HSE06 ΔSCF on r2SCAN geometries run on monoclinic ZrO2 in P21/c, Cl on O's site next to Ta on Zr's site, charge -2, on the O site with 3 Zr at 2.05 to 2.16 Å, atom: Ta with 5 O at 2.02 to 2.22 Å, 1 Cl at 2.46 Å and 1 Zr at 2.71 Å, part of the defect (remark: such values missed their lab check, which had only other elements; the frozen core may make Ta's shifts 10 to 20% too large) finished: core-level Ta 4f binding-energy shift (relative to Ta on Zr's site at charge +1) = -4.96 eV